Simulation summary

tantalum disilicide (Fddd), shear strain of +2.25% between the [100] and [001] directions by SevenNet-0 (machine-learned potential) (remark: without LO-TO splitting) -> maximum zone-center phonon frequency (no LO-TO splitting) 330 cm⁻¹
ruthenium metal (Pm-3n) by r²SCAN -> electronic density of states near the Fermi level (within about 0.2 eV) 1.285 states/eV per atom
CaAg3Ga2 (Cmmm), -2% biaxial strain in the (001) plane by MACE-MPA-0 (machine-learned potential) (remark: without LO-TO splitting) -> maximum zone-center phonon frequency (no LO-TO splitting) 207 cm⁻¹
Au3AgNi2 (P4/mmm) by HLE17 -> electronic density of states near the Fermi level (within about 0.2 eV) 0.738 states/eV per atom, largest atomic spin magnetic moment 0.000 Bohr magnetons
Mg8Cu2AlZn (P422), uniaxial strain ε = +1% along [001] by LDA -> electronic density of states near the Fermi level (within about 0.4 eV) 0.367 states/eV per atom, ΔE vs. the undeformed cell 0.239 meV atom⁻¹, uniaxial stress (+ tensile, − compressive) 0.618 GPa
chalcopyrite cadmium silicon diarsenide (I-42d) by mBJ -> computed minimum direct energy gap 1.464 eV [measured: band gap 1.6 eV (chalcopyrite, 298 K)]
MgBeHg2Te4 (I-42m) by r²SCAN (remark: doubtful) -> ⟨ε_∞⟩ 8.907, long-wavelength index of refraction (isotropic average) 2.984
Cu3N (Pm-3m), +2.4% biaxial strain in the (110) plane, other dimensions held by HSE -> computed electronic band gap 1.09 eV [measured: unstrained Cu3N (Pm-3m): band gap 1.75 eV]
LiH2I (P21/m) by rVV10 -> lowest zone-center optical phonon frequency (negative if imaginary) -114.5 cm⁻¹
SrZrO2S (P4mm) by GGA-PBEsol -> bulk modulus 94 GPa
K2CaTe2 (Ibam) by MGGAC -> CBM effective mass 0.36 m₀
Cu7Co (Fm-3m), on the lattice of Rh7Co by HSE -> lowest zone-center optical phonon frequency (negative if imaginary) 90.11 cm⁻¹
CsNaMgSe2 (I-4m2) by AM05 -> computed electronic band gap 2.16 eV
CoPdGe4 (R-3m) by HSE -> electronic density of states near the Fermi level (within about 0.2 eV) 0.231 states/eV per atom, polycrystalline shear modulus in the Voigt-Reuss-Hill approximation 41.16 GPa, polycrystalline Young's modulus (Hill) 110.9 GPa, C11 180.2 GPa, C12 102.3 GPa, C13 92.36 GPa
ZrPt3S8 (P-3m1) by LDA -> bulk modulus 50 GPa
In3AlAs2Sb2 (Pmm2) by PET-OMAD-S (machine-learned potential) -> volume per atom 29.9 Å3/atom
Rb4KH5 (R-3m) by r²SCAN (remark: doubtful) -> CBM effective mass 0.50 m₀
SrCaSn3O8 (Cm) by B3LYP -> v_t (polycrystal) 3.006 km/s, elastic Debye temperature θ_D 407.9 K
Ir2InSn (P4/mmm) by GGA-PBEsol -> formation enthalpy -0.03 eV per atom
LuLi2GaS4 (I-4) by HSE (remark: without LO-TO splitting) -> maximum zone-center phonon frequency (no LO-TO splitting) 351 cm⁻¹
BaRh2Sb2 (I4/mmm) by LDA -> electronic density of states near the Fermi level (within about 0.2 eV) 0.883 states/eV per atom
SnZrCl6 (R-3), in the SnZrBr6 lattice by HSE -> computed electronic band gap 3.40 eV
Mn3FeAl4 (P4/mmm), -1.5% (110) biaxial strain by LDA -> electronic density of states near the Fermi level (within about 0.2 eV) 0.868 states/eV per atom, spin polarization near the Fermi level -59.75 %, largest atomic spin magnetic moment 1.879 Bohr magnetons
KLi2Ag2NBr2 (R-3m) by PET-OMat-S (machine-learned potential) -> polycrystalline shear modulus in the Voigt-Reuss-Hill approximation 7.14 GPa, polycrystalline Young's modulus (Hill) 19.94 GPa, C11 38.39 GPa, C12 23.01 GPa, C13 25.54 GPa, C33 78.28 GPa